First-principles data

r2SCAN+rVV10 gives the ligand transfer F* + CF3COOH → CF3COO* + HF, which hands CF3COO to a top Zn atom (originally bonded to 4 F and 1 O) on fluorinated (10-10)-oriented wurtzite ZnO, fluorine areal density 11.9×10¹⁴ cm⁻² (1.34 nm² supercell) (remark: the product has a lower form; the surface is metastable, as it has a lower form) a length of the newly formed O-Zn bond in the product of 1.95 angstrom.